Computed values

vdW-DF3-opt1 predicts that BaSrI₂Cl₂ (R3m, rhombohedral) has a theoretical bandgap energy of 4.19 eV.
HSE06 hybrid DFT predicts that KGaH (R3̄m, rhombohedral) has a theoretical bandgap energy of 0.00 eV.
r²SCAN+D3(BJ) predicts that TiMo₆ (R3̄m, rhombohedral) has a theoretical bandgap energy of 0.00 eV.
CAM-B3LYP+SOC predicts that indium sulfide (C2/m, monoclinic) has a theoretical bandgap energy of 4.33 eV. Measurements on In2S3 (β, I41/amd) find a band gap of 2.0 eV (direct).